compound, case, theory, remark, Ga 1s XPS binding energy shift (initial-state approximation) referenced to the mean of all Ga sites in the defect-free film [eV], "Ga 1s binding energy shift without final-state effects, relative to the same atom in the absence of the defect [eV]"
amorphous InGaZnO4, "Ga atom (bonded to 5 O; 3.93 Å from the defect) at an O vacancy (charge +2; the missing O was bonded to 3 In and 1 Ga; nearest metals Ga at 2.2 Å, In at 2.2 Å, In at 2.3 Å, In at 2.6 Å and Ga at 3.4 Å)", r²SCAN, "not checked against measurements; a learned potential made the glass; without the cell's charged background, about 0.2 eV higher per unit of positive charge; with the core hole its sign may differ", -0.17, 0.01